DFT results

r2SCAN predicts that RbCuGaF6 (rubidium copper gallium fluoride) (P312, #149) has a ρ of 3.811 g/cm^3, a cell length a of 5.255 angstrom and a lattice parameter c of 6.061 angstrom. HSE06 predicts that tetragonal beta-Bi2O3 (ε_biax = -1% in the (001) plane) has a calculated E_g of 2.61 eV. In experiments on unstrained Bi2O3 (β, tetragonal, P-421c), the band gap is 2.58 eV. SCAN predicts that Hf3SnO8 (hafnium tin oxide) (P-4m2, #115) (remark: doubtful: it includes the strain energy of another functional's geometry) has an E_f of -3.35 eV per atom. LDA gives LuSeCl (Pmmn) (remark: doubtful) a m_h* (harmonic average over directions) of 0.534 m0.